Simulation summary

Calculations on Ru65Zr35 (amorphous) (melt-quenched) with DFT-PBEsol (remark: a learned potential made the glass) yield a typical distance from Zr to the nearest Zr of 3.10 Å, a typical distance from Zr to the nearest Ru of 2.62 Å and a typical distance from Ru to the nearest Ru of 2.53 Å.